1. Cl substituting for Ir at the metastable form of the coincidence interface of IrAl(110) with O-terminated α-quartz SiO2(0001), area per solute 1.27 nm², supercell with 10:6 surface cells, rotation angle 0°, in-plane strains in SiO2 of 1.4% and -0.6%: DFT-r2SCAN (remark: not checked against measurements; an idealized interface, with no sites tried inside the SiO2; the partner has distorted; the clean interface may be only metastable; the host has moments that may be an artifact; the conductor would break within itself first; the fracture surfaces are metastable; the bare oxygen-rich face may have a lower form) free-surface segregation energy from a substitutional site in bulk IrAl (negative if bound) (solute on the IrAl fracture surface) -7.07 eV